First-principles data

fluorite-type In2Pt, Ru_Pt, 1/8 substitution | DFT-LDA (remark: doubtful: it includes the strain energy of another functional's geometry) | substitution energy 1.86 eV
Ti2Ga3 intermetallic (space group P4/m), (110) surface plane, 4.4 Å slab | BEEF-vdW (remark: doubtful: it includes the strain energy of another functional's geometry) | surface energy 1.91 J/m2
francium tantalum chloride (Fr2TaCl6) (space group Fm-3m), (111) surface plane, 18.0 Å slab | HSEsol (remark: doubtful: the cells may be in different spin or electronic states, so their differences needn't come from the stated change) | density of states within about 0.2 eV of the Fermi level 0.865 states/eV per atom
Al2In2PSb3 (space group Cm), (010) surface plane, 8.7 Å slab | BEEF-vdW | ionization potential 5.16 eV
ZrPdIn2 intermetallic (space group Cmcm) | DFT-LDA (remark: doubtful: it includes the strain energy of another functional's geometry) | formation energy -0.46 eV/atom
D024 Pt3Zr | TM | density of states within about 0.4 eV of the Fermi level 0.207 states/eV per atom
HfSe3 (space group P21/m), Ce substituting for Hf, 1 in 8 | r²SCAN+D3(BJ) | lattice constant a 5.435 Å | lattice constant b 3.776 Å | lattice constant c 9.480 Å | mean distance from the doped site to its 8 nearest neighbours 2.911 Å | change in volume per atom 2.324 %
La4Y4Sc (space group I4/mmm) | PET-MAD-S 1.6 (machine-learned potential) | lowest optical phonon at the zone centre (negative if imaginary) 51.06 cm⁻¹
BaCuPS4 (space group I-4) | r2SCAN meta-GGA (remark: doubtful) | hole mass (harmonic mean over directions) 3.318 m_e
Mo2RhNi intermetallic (space group Pmmm), (110) surface plane, 4.4 Å slab | HISS | density of states within about 0.2 eV of the Fermi level 0.573 states/eV per atom
AsLaSbY (space group R3m), (11-20) surface plane, 8.6 Å slab | HSE06 hybrid DFT | calculated smallest direct gap 0.761 eV
ZnAl intermetallic (space group P4/nmm) | GGA-PBEsol (remark: doubtful) | density of states within about 0.2 eV of the Fermi level 0.328 states/eV per atom | mean Fermi velocity 10.89 10⁵ m/s
Au3AgSn3 (space group R-3) | r2SCAN meta-GGA | lattice constant a 8.108 Å | lattice constant c 17.41 Å | density 10.60 g/cm³ | mean distance to the nearest neighbour 2.759 Å | mean distance from Ag to its 12 nearest neighbours 3.097 Å
Ba2OP2Sr2 (space group I4/mmm), (100) surface plane, 7.2 Å slab | r2SCAN meta-GGA | work function 2.52 eV
cadmium mercury zinc selenide (CdHgZn2Se4) (space group Pm) | r2SCAN meta-GGA | calculated widest gap near the Fermi level 0.724 eV | calculated gap between filled and empty levels 0.724 eV
BIn2Sb3 (space group I-4m2) | GGA-PBEsol | volume 28.3 Å³/atom